DFT results

At the PET-MAD-S 1.6 (machine-learned potential) level, triclinic In4AgAu3As8 in #2 (remark: doubtful: it relaxed to a cell whose proportions differ from the given one's by over 8%) shows a shear modulus (Hill average) of 21.51 GPa, a Young's modulus (Hill average) of 55.86 GPa, a highest zone-centre vibration of the computed cell of 247.6 cm⁻¹, an energy of mixing from InAuAs2 and InAgAs2 in the C2/m structure of -2.740 meV/atom, a Poisson's ratio (Hill average) of 0.298 and a longitudinal speed of sound in a polycrystal of 3.051 km/s.